In3C2F in Pm | DFT-r2SCAN | magnetic moment per atom 0.00 Bohr magnetons per atom
Ba3SrO3 in R3m | DFT-r2SCAN | magnetic moment per atom 0.00 Bohr magnetons per atom
Li2VMo3N6(10-13) slab in P6322 | DFT-r2SCAN | surface energy γ 2.46 J/m2
rubidium niobate (RbNbO3) in Fd-3m | DFT-HSE06 | theoretical band gap 4.54 eV
cupric oxide (CuO) in P42/mmc | r²SCAN+U (remark: with a gain too small to trust) | magnitude of the spin-spiral wave vector q 503 ° per nm | spin-spiral wavelength λ 7 angstrom | deviation from collinearity of the nearest mutually rotated spins in the spin spiral 86 degrees
CaGeP2 in I-42d | DFT-r2SCAN | crystal density 3.14 g/cc | energy above the convex hull of competing phases 90 meV/atom | cohesive energy Ec 3.82 eV atom⁻¹
TaPd2Ge3 in Pbam | DFT-r2SCAN | magnetic moment per atom 0.00 Bohr magnetons per atom
Fr5InTe4 in I222 | r²SCAN+rVV10 | modulus of elasticity in shear 3 GPa | elastic modulus 9 GPa
AgMg2InS4 in Cm | DFT-r2SCAN | magnetic moment per atom 0.00 Bohr magnetons per atom
Zr5GaBi2 in Pnma | r²SCAN+rVV10 | crystal density 8.76 g/cc | energy above the convex hull of competing phases 29 meV/atom | electronic density of states at the Fermi level N(EF) 0.45 per eV per atom
Fe2NiGa4 in I4/mmm | DFT-r2SCAN | magnetic moment per atom 0.00 Bohr magnetons per atom
Sr6Ni3O11 in Immm | DFT-r2SCAN | volume 13.3 A^3/atom
Y3B in Cmcm | DFT-r2SCAN (remark: the magnetic order is undecided) | maximum magnetic moment on an individual atom 0.46 μB | magnetisation μ0M 0.19 T | spin polarization ratio at the Fermi energy (absolute value) 4 % | energy of the lowest non-ferromagnetic order relative to the ferromagnetic state 1 meV per magnetic atom
Mn5SiO12 in Cmmm | DFT-r2SCAN | magnetic moment per atom 0.00 Bohr magnetons per atom
thallium(I) oxide (Tl2O) in P-3m1 | DFT-HSE06 | theoretical band gap 0.83 eV
Co2GaTaS6 in R-3m | r²SCAN+rVV10 | formation enthalpy -0.78 eV atom⁻¹
Sr5O4 in I4/mmm | DFT-r2SCAN | magnetic moment per atom 0.00 Bohr magnetons per atom
Hf4S5 in Pmn21 | r²SCAN+rVV10 | formation enthalpy -1.72 eV atom⁻¹
Sn3MoO6 in P-1 | r²SCAN+rVV10 | formation enthalpy -1.76 eV atom⁻¹
tetragonal Cu3AsS4 | HSEsol | formation enthalpy -0.33 eV atom⁻¹; vs expt.: Cu3AsS4 (phase not stated): formation enthalpy = -172.2 kJ/mol (298 K, EMF)
Co3Si5 in P-6m2 | DFT-r2SCAN | magnetic moment per atom 0.00 Bohr magnetons per atom
Al3NTe3 in Cm | r²SCAN+rVV10 | crystal density 4.29 g/cc | energy above the convex hull of competing phases 105 meV/atom | cohesive energy Ec 4.11 eV atom⁻¹
Li2Fe3Pd3Al8 in Pm-3m | DFT-PBEsol | magnetic moment per atom 0.05 Bohr magnetons per atom
Mn3Co2Ge5 in P3m1 | DFT-r2SCAN | formation enthalpy -0.10 eV atom⁻¹